Crystal & Space group & Functional & Result \\
\hline
CoFeSe$_4$ & P2$_1$/c & r2SCAN with spin–orbit coupling & orbital moment μ$_L$ of Co for spins parallel to [1 0 0.81] 0.058 μ_B; orbital moment μ$_L$ of Fe for spins parallel to [1 0 0.81] 0.016 μ_B; Fe orbital moment for magnetization along the b axis 0.020 μ_B \\
Ra$_2$AcOsO$_6$ & Fm$\bar{3}$m & r2SCAN with spin–orbit coupling & orbital moment of Os for c-axis magnetisation -0.086 μ_B; orbital moment of O for c-axis magnetisation 0.008 μ_B; orbital magnetic moment of osmium with spins along [110] -0.086 μ_B; orbital magnetic moment of oxygen with spins along [110] 0.008 μ_B \\
Fe$_2$Rh$_5$Ge & Pbam & r2SCAN with spin–orbit coupling & Fe orbital moment for magnetization along the a axis 0.061 μ_B; orbital moment of Fe for c-axis magnetisation 0.063 μ_B \\
V6MoCr & Cmmm & r2SCAN with spin–orbit coupling & Cr orbital moment for magnetization along the a axis -0.015 μ_B; Cr orbital moment for magnetization along the b axis -0.011 μ_B \\
Ti5FeSb2 & I4/mcm & r2SCAN with spin–orbit coupling & orbital moment of Fe for c-axis magnetisation 0.037 μ_B; Fe orbital moment for magnetization along the a axis 0.038 μ_B \\
FeNi2InN & P4/mmm & r2SCAN with spin–orbit coupling & orbital moment of In for c-axis magnetisation -0.002 μ_B; Fe orbital moment for magnetization along the a axis 0.016 μ_B \\
Ti$_3$Mn$_3$GeSi$_2$ & P$\bar{6}$2m & r2SCAN with spin–orbit coupling & orbital moment of Ti for c-axis magnetisation -0.012 μ_B; orbital moment of Mn for c-axis magnetisation 0.009 μ_B; Ti orbital moment for magnetization along the a axis -0.014 μ_B; Mn orbital moment for magnetization along the a axis 0.011 μ_B \\
La$_2$MnNi$_4$Ge$_3$ & P$\bar{4}$m2 & r2SCAN with spin–orbit coupling & orbital moment of Mn for c-axis magnetisation 0.011 μ_B; Mn orbital moment for magnetization along the a axis 0.012 μ_B \\